{"formula": "(111) face of silicon whose topmost atoms each carry a single hydrogen atom", "case": "surface Si atom (bonded to 2 Si, and to 2 F of the adsorbate; 0.6 Å above the adsorbate-free surface's top heavy atom) beside reacted F2 (split into 2 × F (on Si)), coverage 0.87 per nm²", "xc": "PBEsol ΔSCF on r²SCAN+rVV10 geometries", "remark": "other products may be lower", "BE(Si 2p3/2) relative to E_vac of the surface prior to adsorption (single-line experimental calibration) [eV]": 106.06, "silicon 2p3/2 core-electron binding energy shift (ΔCEBE) from the same level in the substrate [eV]": 1.93}
{"formula": "α-cristobalite SiO2(101) with 4.9 single silanols per nm²", "case": "Si atom (in Cl4H2NSi2; bonded to N, Cl and Si, and to O of the surface) of the adsorbed product of the step O-Si(SiCl3)Cl2* + NH3 → O-Si(SiCl3)Cl(NH2)* + HCl (earlier: Si2Cl6 binds at O-H and loses Cl as HCl; SiCl3 = trichlorosilyl), coverage 0.61 per nm²", "xc": "r²SCAN ΔSCF on r²SCAN+rVV10 geometries", "remark": "its lab check passed, but had no case like this; the product may have lower forms", "BE(Si 2p3/2) relative to E_vac of the surface prior to adsorption (single-line experimental calibration) [eV]": 108.17, "silicon 2p3/2 core-electron binding energy shift (ΔCEBE) from the same level in the substrate [eV]": -0.48, "ΔBE_initial(Si 2p3/2) vs. substrate peak [eV]": 0.11, "Si 2p3/2 final-state shift vs. the substrate line [eV]": -0.59}